PBEsol+D3(BJ) run on CuSn4 intermetallic (P4/nbm) finished: theoretical bandgap energy = 0.00 eV
r2SCAN run on Fe3CoNi (R3m), (11-20) surface, 6.1 Å film (remark: not the ground state) finished: theoretical bandgap energy = 0.00 eV
HISS+SOC run on YRh2B2C (I4/mmm), (100) surface, 5.6 Å film finished: theoretical bandgap energy = 0.00 eV
HSE06 run on zinc-blende SnC (F-43m) finished: theoretical bandgap energy = 1.55 eV
HSE06 run on NaBaAgSnSe4 (I-4) finished: theoretical bandgap energy = 1.70 eV
r2SCAN+rVV10 run on Ni3Pt intermetallic (P63/mmc) finished: theoretical bandgap energy = 0.00 eV
LAK run on NaYTl2Cl6 (R-3) finished: theoretical bandgap energy = 4.74 eV
M06-SX run on BSi2P (I-42d) finished: theoretical bandgap energy = 0.83 eV
HSE06 run on Ti2Nb intermetallic, (001) surface slab, about 13 Å thick, with tantalum in place of the outermost titanium finished: theoretical bandgap energy = 0.00 eV
PBEsol run on La5Cu4Zn (P4/mmm), (101) surface, 14.1 Å film finished: theoretical bandgap energy = 0.00 eV
HSE06 run on HfZrIrGa3 (R3m) finished: theoretical bandgap energy = 0.00 eV
HISS run on Na2US3 (C2/m), (010) surface, 5.9 Å film finished: theoretical bandgap energy = 2.74 eV
TPSSh run on CaZnW2O8 (I-4) finished: theoretical bandgap energy = 3.76 eV
sX-LDA run on magnesium platinum boride (Mg2Pt6B) (Fm-3m) finished: theoretical bandgap energy = 0.00 eV
HSE06 run on Cu2Zn3 intermetallic (Fdd2), (100)-oriented surface, 8.7 Å thick film finished: theoretical bandgap energy = 0.00 eV
HISS run on PtCu2Al intermetallic (I-4m2), (100)-oriented surface, 7.5 Å thick film finished: theoretical bandgap energy = 0.00 eV
PBEsol+DMFT run on lead hafnium ruthenium oxide (Pb2HfRuO6) (I4/m) finished: theoretical bandgap energy = 0.39 eV
HSE06 run on Ta2VRu5 intermetallic (Pbam), (100)-oriented surface, 10.7 Å thick film finished: theoretical bandgap energy = 0.00 eV
TM run on (110)-oriented Cs3H2F surface (I4/mmm), 12.2 Å thick film finished: theoretical bandgap energy = 2.36 eV
DD-r2SCANH run on RbCdSbBr6 (P312) finished: theoretical bandgap energy = 4.78 eV
PBEsol+D3(BJ) run on Te2As2Se (R-3m), two-dimensional (2D) nanosheet, 1L finished: theoretical bandgap energy = 0.75 eV [experimental value: bulk Te2As2Se (amorphous): optical gap 1.2 eV (absorption gap extrapolated to 0 K)]
vdW-DF-C09 run on MgSc3Pd2 intermetallic, (110) surface slab, around 12 Å in thickness finished: theoretical bandgap energy = 0.00 eV
r2SCAN run on niobium ruthenium germanide (NbRu3Ge2) (P4/mmm) finished: theoretical bandgap energy = 0.00 eV
r2SCAN run on Hf3Mo2Pd intermetallic (Cmmm), (010)-oriented surface, 13.7 Å thick film finished: theoretical bandgap energy = 0.00 eV
HSE06 run on Ti3Ru2 intermetallic (P4/mmm), (101)-oriented surface, 9.0 Å thick film finished: theoretical bandgap energy = 0.00 eV
HSE06 run on Rh8Al intermetallic (I4/mmm), (110)-oriented surface, 5.7 Å thick film finished: theoretical bandgap energy = 0.00 eV
r2SCAN+SOC run on Ti3Mo2Pt intermetallic (P4/mmm), (110)-oriented surface, 8.9 Å thick film finished: theoretical bandgap energy = 0.00 eV
MVS run on (001)-oriented Ca2SiO4 surface (C2/c), 14.9 Å thick film finished: theoretical bandgap energy = 5.09 eV
r2SCAN run on Ru2AgCu3 intermetallic (Pm) finished: theoretical bandgap energy = 0.00 eV
HSE06 run on (110)-oriented Pb4SnSSe4 surface (I4/m), 13.5 Å thick film finished: theoretical bandgap energy = 1.30 eV
HISS run on Pt4Au (I4/m), (101) surface, 10.0 Å film finished: theoretical bandgap energy = 0.00 eV
r2SCAN+SOC run on Mg3PtAu2 (P4/mmm) finished: theoretical bandgap energy = 0.00 eV